Simulation summary

When PtNbSi [#216] is calculated with MACE-MPA-0 (machine-learned potential), the formation enthalpy is -0.4 eV atom⁻¹.
When fluorite-type ScH2 [#225] is calculated with DFT-LDA, the N(E) within ~0.2 eV of E_F is 0.247 states/eV per atom and the average Fermi velocity is 5.406 10⁵ m/s.